Simulation summary

hybrid DFT (HSE06) predicts that Ir3 La1 Ti2 (P4/mmm, tetragonal) has a G$_{VRH}$ of 95.59 GPa, an E$_{VRH}$ of 244.6 GPa, an elastic modulus C$_{11}$ of 308.1 GPa, an elastic modulus C$_{12}$ of 100.7 GPa, an elastic modulus C$_{13}$ of 121.8 GPa and an elastic modulus C$_{33}$ of 371.4 GPa. DFT (PBEsol) gives As1 In3 P1 Sb1 (Cm, monoclinic) a G$_{VRH}$ of 24.61 GPa, an E$_{VRH}$ of 63.88 GPa, a VRH Poisson's ratio of 0.298, a Vickers hardness predicted by an empirical model of 3.716 GPa, a longitudinal sound speed in the polycrystalline material of 3.977 km/s and a polycrystalline transverse sound velocity of 2.133 km/s. EAM (force field) predicts that Mo2 Ta5 (I4/mmm, tetragonal) has a G$_{VRH}$ of 76.42 GPa, an E$_{VRH}$ of 203.9 GPa, an elastic modulus C$_{11}$ of 277.4 GPa, an elastic modulus C$_{12}$ of 167.4 GPa, an elastic modulus C$_{13}$ of 166.6 GPa and an elastic modulus C$_{33}$ of 291.4 GPa. MACE-MPA-0 (machine-learned potential) gives Sc4Fe3Ru (Im-3m) a G$_{VRH}$ of 43.22 GPa, an E$_{VRH}$ of 115.7 GPa, a highest Gamma-point phonon wavenumber of the calculated cell of 207.9 cm^-1, a ScFe–ScRu mixing energy (Pm-3m endmembers as reference) of 1.030 meV/atom, a VRH Poisson's ratio of 0.338 and a longitudinal sound speed in the polycrystalline material of 5.506 km/s. PET-OMAD-S (machine-learned potential) gives Cd1 Li2 S4 Sn1 (I-42m, tetragonal) a G$_{VRH}$ of 15.84 GPa, an E$_{VRH}$ of 41.93 GPa, an elastic modulus C$_{11}$ of 57.76 GPa, an elastic modulus C$_{12}$ of 40.13 GPa, an elastic modulus C$_{13}$ of 30.60 GPa and an elastic modulus C$_{33}$ of 45.49 GPa. PET-MAD-S 1.6 (machine-learned potential) gives Al1 Cs2 H5 (P4/mmm, tetragonal) a G$_{VRH}$ of 12.05 GPa, an E$_{VRH}$ of 29.33 GPa, an elastic modulus C$_{11}$ of 35.79 GPa, an elastic modulus C$_{12}$ of 2.21 GPa, an elastic modulus C$_{13}$ of 11.12 GPa and an elastic modulus C$_{33}$ of 36.22 GPa. DFT (PBEsol) gives Ca1 Pb2 Sn1 Te4 (P2/m, monoclinic) a G$_{VRH}$ of 25.05 GPa, an E$_{VRH}$ of 63.21 GPa, a VRH Poisson's ratio of 0.262, a longitudinal sound speed in the polycrystalline material of 3.348 km/s and a polycrystalline transverse sound velocity of 1.901 km/s. PET-OMat-S (machine-learned potential) gives Hf1 Hg3 N6 Ti2 (C2/m, monoclinic) a G$_{VRH}$ of 45.72 GPa, an E$_{VRH}$ of 124.7 GPa, a VRH Poisson's ratio of 0.363, a longitudinal sound speed in the polycrystalline material of 4.741 km/s, a polycrystalline transverse sound velocity of 2.196 km/s and a Debye temperature (elastic) of 305.4 K.